Calculated properties

Within transition-state theory on rev-vdW-DF2//r²SCAN+rVV10, dicarbonyl(methylcyclopentadienyl)(nitrosyl)molybdenum adsorbed on a full inhibitor layer of acetic acid (bound by AcOH + OH* → C2H3O2* + H2O; 3.4 per nm²) on a-SiO2 with a surface OH coverage of 4.1 per nm² (A = 1.45 nm² per cell) (remark: not checked against measurements; one patch of a glass that a learned potential made; the slab has a lower form; with estimated vibrations) is found to have a Arrhenius activation energy of molecular desorption (250 °C) of 0.51 eV, a log10 of the rate constant of molecular desorption in s⁻¹ (150 °C) of 11.8 and a log10 of the rate constant of molecular desorption in s⁻¹ (250 °C) of 13.0.
Within transition-state theory on r²SCAN+rVV10, SiH3(NSi2H6) adsorbed on a full inhibitor layer of aniline (bound by aniline → C6H6N* + ½ H2; 2.7 per nm²), less one molecule per cell, on clean W(110) (A = 1.48 nm² per cell) (remark: not checked against measurements; with estimated vibrations) is found to have a Arrhenius activation energy of molecular desorption (250 °C) of 3.75 eV, a log10 of the prefactor of molecular desorption in s⁻¹ (250 °C) of 21.6, a log10 of the rate constant of molecular desorption in s⁻¹ (150 °C) of -23.2, a log10 of the rate constant of molecular desorption in s⁻¹ (250 °C) of -14.6 and a log10 of the rate constant of molecular desorption in s⁻¹ (350 °C) of -8.8.
Tetrakis(dimethylamido)hafnium adsorbed on a full inhibitor layer of aniline (bound by aniline + OH* → C6H6N* + H2O; 4.6 per nm²), less one molecule per cell, on HfO2(-111) (monoclinic, hydroxylated, terminal OH 2.3/nm², bridging OH 2.3/nm²) (A = 1.31 nm² per cell) was studied in transition-state theory on ωB97M-V//r²SCAN+rVV10 (remark: not checked against measurements; with estimated vibrations), where its Arrhenius activation energy of molecular desorption (250 °C) equals 0.76 eV, its log10 of the rate constant of molecular desorption in s⁻¹ (150 °C) equals 10.0, its log10 of the rate constant of molecular desorption in s⁻¹ (250 °C) equals 11.8 and its log10 of the rate constant of molecular desorption in s⁻¹ (350 °C) equals 12.9.
Methoxo(methyl)bis(methylcyclopentadienyl)hafnium adsorbed on O-terminated TiN(111) with 1 ML O on the sites of the next N layer and H on 1/3 of the O atoms (A = 1.62 nm² per cell) was studied in transition-state theory on r²SCAN+rVV10 (remark: not checked against measurements), where its Arrhenius activation energy of molecular desorption (250 °C) equals 1.21 eV, its log10 of the prefactor of molecular desorption in s⁻¹ (250 °C) equals 19.9, its log10 of the rate constant of molecular desorption in s⁻¹ (150 °C) equals 5.5, its log10 of the rate constant of molecular desorption in s⁻¹ (250 °C) equals 8.3, its log10 of the rate constant of molecular desorption in s⁻¹ (350 °C) equals 10.1 and its log10 of the rate constant of molecular desorption in s⁻¹ (450 °C) equals 11.4.